Calculated properties

vdW-DF-C09 run on NaTaO2 [P63/mmc] finished: formation energy = -2.57 eV per atom
DFT (r2SCAN) run on LaLuAsBi [R3m] finished: formation energy = -1.41 eV per atom
DFT (r2SCAN) run on CaAuAs [P-6m2] finished: formation energy = -0.96 eV per atom
DFT (LDA) run on Cs2NaRhF6 [Fm-3m] finished: formation energy = -2.57 eV per atom
optB86b-vdW run on SrCo4P3 [P4/mmm] (remark: doubtful: it includes the strain energy of another functional's geometry) finished: formation energy = -0.77 eV per atom
hybrid DFT (HSE06) run on WCo2Zn [P4/mmm] (remark: doubtful: it includes the strain energy of another functional's geometry) finished: formation energy = 0.39 eV per atom
DFT (LDA) run on HgPbSe2 [P-4m2] finished: formation energy = -0.22 eV per atom
DFT-PBEsol run on titanium orthosilicate (TiSiO4) [F-43m] finished: formation energy = -2.93 eV per atom
SevenNet-l3i5 (machine-learned potential) run on Pb3Mg2S5 [C2/m] finished: formation energy = -0.83 eV per atom
DFT (LDA) run on LaCuSb [P63/mmc] (remark: doubtful: it includes the strain energy of another functional's geometry) finished: formation energy = -0.79 eV per atom
PET-OMAD-S (machine-learned potential) run on Ti4Pd4Cu4Ga2AlIn [I-42m] finished: formation energy = -0.49 eV per atom
rVV10 run on NbMoWReSe8 [Pmm2] finished: formation energy = -0.48 eV per atom
revTPSS run on L12 Fe3Ga finished: formation energy = -0.19 eV per atom
MACE-MPA-0+D3(BJ) (machine-learned potential) run on CdPbHg4Se2Te4 [C2] (remark: doubtful: it relaxed to a cell whose proportions differ from the given one's by over 8%) finished: formation energy = -0.18 eV per atom
DFT (r2SCAN) run on BaPbHf2O6 [Fm-3m] finished: formation energy = -3.19 eV per atom
DFT (LDA) run on Li2HgSiS2Se2 [Fmm2] finished: formation energy = -0.84 eV per atom